Within SevenNet-l3i5 (machine-learned potential), In3Ga2As2Sb3 (Cm) (+1.5% uniaxial strain along [100]) is found to have an E(ε) − E(0) of 1.119 meV/atom and a uniaxial tensile stress (negative in compression) of 0.775 GPa.
Within MACE-MPA-0+D3(BJ) (machine-learned potential), beta-quartz SiO2 (+3% biaxial strain in the (0001) plane, other dimensions held) is found to have an E(ε) − E(0) of 21.92 meV/atom and a mean in-plane stress (negative in compression) of 8.072 GPa.